Calculated properties

Calculations on the band of the C-C stretch of CH bonded to two C and Ru (mixed with the bend of CH bonded to two C and Ru; the higher in wavenumber of 2 such; one mode per cell) at the reacting site after the step Ru(chd)(CO)3 → Ru(chd)(CO)2* + CO (chd = 1,3-cyclohexadiene) on β-Si3N4(0001) with NH2 and NH coverages of 6.0 and 6.0 nm⁻² (slab model with a cell area of 1.5 nm²) with r2SCAN+rVV10 (remark: not checked against measurements; the product may have lower forms) yield an integrated IR absorption intensity per cell, polarised along the surface normal of 2.0 km/mol. With rev-vdW-DF2, we obtain for the band of the skeletal bend at N bonded to two C, Hf and Si (one mode per cell) at the reacting site after the step Hf-O-H* + SiH(NMe2)3 → Hf-O-SiH(NMe2)2* + HNMe2 (earlier: HfCl4 binds at O-H and loses Cl as HCl, then H2O replaces the grafted group's Cl with OH, releasing HCl (three times)) on Q³ α-cristobalite SiO2(101) surface (4.9 SiOH nm⁻²) (slab model with a cell area of 1.6 nm²) (remark: not checked against measurements; the product may have lower forms) an integrated IR absorption intensity per cell, polarised along the surface normal of 2.5 km/mol. With rev-vdW-DF2, we obtain for the band of the symmetric Si-Cl stretch of Cl bonded to Si (one mode per cell) at the reacting site after the step SiHCl3(g) → SiHCl2* + Cl* (at two bonded surface atoms (bare Ge and bare Ge)) on otherwise H-covered Si(110) (1.3 nm² cell) (remark: not checked against measurements; the product may have lower forms) an integrated IR absorption intensity per cell, polarised along the surface normal of 37 km/mol.